Q: What does r2SCAN+rVV10 give for Br2Cl4Rb2Tc [I4/mmm, #139]?
A: The electron eff. mass (ab plane) is 2.3 m_e.

Q: What does r2SCAN+rVV10 give for NpRb3Te6U2 [C2/m, #12]?
A: The a-axis electron effective mass is 0.38 m_e, the b-axis electron effective mass is 0.50 m_e and the electron effective mass perpendicular to the ab plane is 2.3 m_e.

Q: What does r2SCAN give for SrNbO2N [P4mm]?
A: The electron eff. mass (ab plane) is 0.42 m_e and the electron m* (∥ c) is 11 m_e.

Q: What does r2SCAN give for Na3HoTm2S6 [C2/m]?
A: The a-axis electron effective mass is 0.48 m_e, the b-axis electron effective mass is 0.48 m_e and the electron effective mass perpendicular to the ab plane is 0.73 m_e.

Q: What does r2SCAN+rVV10 give for Na2Li2TiSe4 [I-42m]?
A: The electron eff. mass (ab plane) is 1.9 m_e and the electron m* (∥ c) is 14 m_e.

Q: What does r2SCAN give for Ca2OsN4 [P21]?
A: The b-axis electron effective mass is 0.68 m_e, the conduction-band effective mass at 13° from the c axis is 0.85 m_e and the electron eff. mass (13° off the (100) normal) is 1.9 m_e.

Q: What does r2SCAN+rVV10 give for BrIMg [C2/m, #12]?
A: The electron eff. mass (3° off the (100) normal) is 0.39 m_e and the electron effective mass perpendicular to that direction is 0.28 m_e.

Task: estimate the r2SCAN result for AmO9Ra3Sc2 [P-3m1, #164].
Answer: electron eff. mass (ab plane) 7.9 m_e and electron m* (∥ c) 6.5 m_e

Task: estimate the r2SCAN+rVV10 result for Rb2S2 [Immm, #71].
Answer: b-axis electron effective mass 0.43 m_e, a-axis electron effective mass 0.91 m_e and electron m* (∥ c) 1.2 m_e

Task: estimate the r2SCAN result for β-Cd3O6Te.
Answer: electron eff. mass (ab plane) 0.25 m_e and electron m* (∥ c) 0.26 m_e

Q: What does r2SCAN give for MoO6Sr3 [R-3, #148]?
A: The electron eff. mass (ab plane) is 1.9 m_e and the electron m* (∥ c) is 2.4 m_e.

Task: estimate the r2SCAN result for Li2Mg2O11Si4 [P-1, #2].
Answer: effective electron mass at 6° to the a direction 0.47 m_e, me* at 17° from [01−1] 0.49 m_e and me* at 18° from [111] 0.55 m_e

Q: What does r2SCAN+rVV10 give for C10H12N4O5S [P1]?
A: The effective electron mass at 14° to the a direction is 4.9 m_e and the me* at 15° from [110] is 34 m_e.

Task: estimate the r2SCAN result for H6InLi3 [P21/c, #14].
Answer: conduction-band effective mass at 7° from the c axis 0.26 m_e, b-axis electron effective mass 2.2 m_e and electron eff. mass (7° off the (100) normal) 2.5 m_e

Task: estimate the r2SCAN+rVV10 result for CeCsSe2 [P63/mmc, #194].
Answer: electron eff. mass (ab plane) 9.5 m_e and electron m* (∥ c) 14 m_e

Task: estimate the r2SCAN+rVV10 result for C7H6FNO [P21/c, #14].
Answer: b-axis electron effective mass 1.6 m_e, conduction-band effective mass at 15° from the normal to the (001) plane 3.5 m_e and effective electron mass at 15° to the a direction 7.4 m_e

Q: What does r2SCAN+rVV10 give for BiEuNa3Sb2Sr2 [Amm2, #38]?
A: The a-axis electron effective mass is 0.095 m_e, the electron m* (∥ c) is 0.72 m_e and the b-axis electron effective mass is 0.86 m_e.

Task: estimate the r2SCAN+rVV10 result for Li2ThSnBr8 [P-1].
Answer: electron m* (∥ c) 0.78 m_e and me* at 7° from the (010) plane normal 16 m_e

Task: estimate the r2SCAN+rVV10 result for HgI6NpSr [P312, #149].
Answer: electron eff. mass (ab plane) 8.2 m_e

Q: What does r2SCAN+rVV10 give for Br2S2Th [C2/m, #12]?
A: The me* at 3° from [101] is 1.6 m_e, the b-axis electron effective mass is 4.7 m_e and the me* at 2° from [10−1] is 6.0 m_e.

Q: What does r2SCAN give for KNb3O12Se2 [Pbcm, #57]?
A: The electron m* (∥ c) is 0.50 m_e, the a-axis electron effective mass is 9.3 m_e and the b-axis electron effective mass is 16 m_e.

Q: What does r2SCAN+U give for Co2O8OsPa [Cmmm, #65]?
A: The a-axis electron effective mass is 1.1 m_e, the b-axis electron effective mass is 1.7 m_e and the electron m* (∥ c) is 5.4 m_e.

Task: estimate the r2SCAN result for BaF6Ge [R-3, #148].
Answer: electron eff. mass (ab plane) 0.61 m_e and electron m* (∥ c) 0.67 m_e

Task: estimate the r2SCAN+rVV10 result for Ca2Na4P4Sn [Cc, #9].
Answer: electron eff. mass (2° off the (100) normal) 0.29 m_e, b-axis electron effective mass 0.30 m_e and conduction-band effective mass at 2° from the c axis 0.46 m_e

Task: estimate the r2SCAN result for Dy2K3O6Pr [C2/m, #12].
Answer: me* at 3° from [101] 0.67 m_e, b-axis electron effective mass 0.73 m_e and me* at 7° from [10−1] 0.79 m_e

Q: What does r2SCAN give for MgGa4S7 [Pmn21]?
A: The a-axis electron effective mass is 0.23 m_e, the electron m* (∥ c) is 0.39 m_e and the b-axis electron effective mass is 0.43 m_e.

Q: What does r2SCAN give for alpha-H2NNa [Fddd, #70]?
A: The b-axis electron effective mass is 0.39 m_e, the a-axis electron effective mass is 0.50 m_e and the electron m* (∥ c) is 0.54 m_e.

Q: What does r2SCAN+U give for MnV3(PO4)6 [P1]?
A: The me* at 14° from [1−1−1] is 2.1 m_e, the me* at 17° from [11−1] is 3.8 m_e and the me* at 6° from [1−11] is 9.3 m_e.

Task: estimate the r2SCAN+rVV10 result for GeKSe3Tl [C2/m, #12].
Answer: b-axis electron effective mass 0.57 m_e, me* at 10° from [10−1] 1.2 m_e and me* at 10° from [101] 2.6 m_e

Q: What does r2SCAN+rVV10 give for C16H13IN2S [P-1, #2]?
A: The electron eff. mass (26° off the (100) normal) is 3.2 m_e, the me* at 7° from [1−1−1] is 9.3 m_e and the me* at 11° from [01−1] is 30 m_e.

Q: What does r2SCAN+rVV10 give for FrK2I3 [P-3m1]?
A: The electron eff. mass (ab plane) is 0.36 m_e and the electron m* (∥ c) is 0.37 m_e.

Q: What does r2SCAN+rVV10 give for Bi4Te5S [Cm]?
A: The b-axis electron effective mass is 0.14 m_e, the electron m* (∥ c) is 0.18 m_e and the me* (⊥ bc) is 1.1 m_e.